DFT results

formula; space group; theory; remark; result
UMg2Li3S6; No. 12; r²SCAN; -; "number of electrons in occupied 6d states per U atom 2.7; number of electrons in occupied 5f states per U atom 2.8; DOS-weighted average of E − E_VBM over occupied U 5f states -0.92 eV; number of electrons in occupied 3p states per S atom 4.9; DOS-weighted average of E − E_VBM over occupied S 3p states -2.13 eV"
K2GeOS2; No. 12; r²SCAN+rVV10; -; "shortest Ge–O bond length 1.84 angstrom; shortest Ge–S bond length 2.14 angstrom; shortest K–O bond length 3.05 angstrom; shortest K–S bond length 3.08 angstrom"
Sn2PaLi3S6; No. 12; r²SCAN; -; "m_e* along b 25 m_e; electron effective mass at 11° from [10−1] 26 m_e"
In2RuZr6; No. 189; r²SCAN; metallic, and in good metals electrons carry most of the heat; "B/G 2.35; longitudinal sound velocity 4.70 km s⁻¹; shear sound velocity 2.45 km s⁻¹; average elastic wave velocity v_m 2.74 km s⁻¹; θ_D 292 K; minimum lattice thermal conductivity κ_min 0.68 W/(m·K)"
Ga2Pt4U3; No. 12; r²SCAN; -; "average Bader volume per U atom 19.2 Å3; average Bader volume per Pt atom 22.3 Å3; average Bader volume per Ga atom 14.0 Å3"
TlMgLi; No. 194; r²SCAN; -; (V_xx − V_yy)/V_zz at the Tl site 0.00
PtPdBa; No. 74; r²SCAN; -; "number of electrons in occupied 5p states per Ba atom 5.9; DOS-weighted average of E − E_F over occupied Ba 5p states -13.90 eV; number of electrons in occupied 4d states per Pd atom 9.5; DOS-weighted average of E − E_F over occupied Pd 4d states -2.84 eV; number of electrons in occupied 5d states per Pt atom 9.3; DOS-weighted average of E − E_F over occupied Pt 5d states -2.98 eV"
PaHI2; No. 160; r²SCAN+rVV10; -; average volume per atom 27.3 Å³ per atom
Ti2Fe2Ni2GaAl; P-4m2; r²SCAN; -; net spin moment 0.00 μB per atom
Rb2BaPa2S7; I4/mmm; r²SCAN; -; bandgap (r2SCAN, SOC not included) 1.65 eV
C5H6Br2N2O2; No. 62; r²SCAN+rVV10; -; "electron density-of-states effective mass 8.4 m_e; 300 K effective density of conduction-band states N_C 6.1e+20 cm^-3; gap to the next-higher conduction band 0.00 eV; hole effective mass 2.4 m_e; valence-band density-of-states effective mass 2.6 m_e; effective valence band density of states (300 K) 1e+20 cm^-3"
GaPt2Mg3Li2; No. 115; r²SCAN; -; "average Bader volume per Li atom 3.5 Å3; average Bader volume per Mg atom 6.4 Å3; average Bader volume per Pt atom 40.1 Å3; average Bader volume per Ga atom 18.1 Å3"
Co3Y7; No. 4; r²SCAN; -; "orbital-resolved DOS at E_F for Y 4d (eV⁻¹ per Y atom) 0.72; orbital-resolved DOS at E_F for Co 3d (eV⁻¹ per Co atom) 0.36"
Ag4CaSb2; No. 166; r²SCAN; -; resistivity–mean free path product along the worst axis 55.0 ×10⁻¹⁶ Ω m²
C16H16Se2; No. 14; r²SCAN+rVV10; -; "convex hull distance ΔE_hull 149 meV per atom; cohesive energy of the solid 4.89 eV/atom; density ρ 1.91 g/cm³"
BaS3; No. 113; r²SCAN+rVV10 shifted to the HSE06 gap; -; "theoretical E_onset − E_g 0.14 eV; direct absorption onset at α = 10 μm⁻¹ 3.64 eV; direct-transition absorption coefficient α(589 nm) 0.00 per μm; ideal solar conversion efficiency of a 0.5 micron thick PV cell without phonon-assisted absorption 9.6 %"